Simulation summary

Formula & Space group & Case & Functional & Remark & Result \\
\hline
β-barium orthotitanate & - & barium-site lutetium (LuBa) (8-fold site), substitution level 1/8 & HSE06 & - & calculated widest band gap in the vicinity of the Fermi level 2.965 eV; calculated HOMO-LUMO energy gap ΔE_HL 1.575 eV; total spin moment per cell 1 Bohr magnetons; highest spin moment of any atom 0.437 Bohr magnetons \\
Cd7S3SeTe3 & R3m, no. 160 & neutral vacancy on the cadmium sublattice (VCd) (site 7 of 7), 42 atoms/cell & r²SCAN+D3(BJ) & doubtful: the moment doesn't fit the electron count, so bands are partly filled on this k-mesh & total spin moment per cell 0.605 Bohr magnetons; highest spin moment of any atom 0.217 Bohr magnetons \\
Y2Pt2Ga & P4/mbm & - & PET-OMAD-S (machine-learned potential) & - & highest Γ-point phonon frequency of the simulation cell 210.7 cm⁻¹ \\
TiPd2 intermetallic & I4/mmm, no. 139 & titanium-site sodium (NaTi), substitution level 1/9 & r2SCAN & - & density of states N(E) averaged over approximately E_F ± 0.4 eV 0.624 states/eV per atom \\